Crystal; Symmetry; experiment; Theory; Result
TaBiCs4Br12; P-3m1; -; PW91; V/N 39.9 A^3/atom
wurtzite MgSe; P63mc; MgSe (zinc blende, F-43m): band gap 4.05 eV (300 K); PBEsol+D3(BJ); theoretical smallest valence-to-conduction band gap at the same k-point 2.665 eV